DFT results

evGW@r2SCAN gives Be2Cd2Se3Te in Pm a computed Eg^dir of 2.001 eV.